| compound | space group | system | method | remark | result |
|---|---|---|---|---|---|
| NaGaSi (sodium gallium silicide) | P6₃/mmc, #194 | - | rSCAN | - | conduction-band effective mass 0.40 m_e |
| Ge2 O7 Sr1 Zr1 | C2, #5 | - | PBEsol | without LO-TO splitting | highest-frequency Γ mode without LO–TO splitting 847 1/cm |
| Er1 Ge1 S1 | P4/nmm, #129 | - | PBEsol | - | calculated E_gap 0.0 eV |
| L10 CoPt | P4/mmm, #123 | - | EAM (force field) | - | lowest Γ-point phonon frequency excluding acoustic modes (imaginary reported as negative) 171.5 1/cm |
| Al2 Ga1 P2 Sb1 | I4̄m2, #119 | -3.6% uniaxial strain along [001] | r2SCAN | - | average lateral strain 1.206 % |
| intermetallic NbPt₂Cu | Pmmm, #47 | - | PBEsol | - | formation energy per atom -0.5 eV per atom |
| HgPbS₂ (mercury lead sulfide) | Cm, #8 | - | BEEF-vdW | - | volume per atom 31 Å3/atom |
| intermetallic Ca₆MgCd₃Al₂ | I4mm, #107 | - | r2SCAN | - | formation energy per atom -0.3 eV per atom |